{"compound": "monoclinic YNaK2Br6", "space_group": "P21/c", "method": "r²SCAN+rVV10", "me* (DOS) [m0]": 14, "effective density of states in the conduction band at room temperature [cm⁻³]": 1.3e+21, "CB1–CB2 separation [eV]": 0.00, "mh* [m0]": 7.7, "valence-band density-of-states effective mass [m0]": 8.0, "NV (300 K) [cm⁻³]": 5.6e+20}
{"compound": "trigonal ZrGaKBr6", "space_group": "P-31c", "method": "r²SCAN+rVV10", "me* (DOS) [m0]": 21, "effective density of states in the conduction band at room temperature [cm⁻³]": 2.3e+21, "CB1–CB2 separation [eV]": 0.00, "mh* [m0]": 8.8, "valence-band density-of-states effective mass [m0]": 14, "NV (300 K) [cm⁻³]": 1.3e+21}
{"compound": "triclinic CoPbK2Cl6", "space_group": "P-1", "method": "r²SCAN+U+rVV10", "me* (DOS) [m0]": 8.3, "effective density of states in the conduction band at room temperature [cm⁻³]": 6.1e+20, "spacing of the two lowest conduction bands in the spin channel of the CBM [eV]": 0.42, "mh* [m0]": 2.2, "valence-band density-of-states effective mass [m0]": 2.7, "NV (300 K) [cm⁻³]": 1.1e+20}
{"compound": "triclinic Fe2Ti3SbP6O24", "space_group": "P1", "method": "r²SCAN+U", "me* (DOS) [m0]": 24, "effective density of states in the conduction band at room temperature [cm⁻³]": 2.9e+21, "spacing of the two lowest conduction bands in the spin channel of the CBM [eV]": 0.08, "separation between the spin-up and spin-down conduction band minima [eV]": 0.01, "valence-band density-of-states effective mass [m0]": 14, "NV (300 K) [cm⁻³]": 1.3e+21}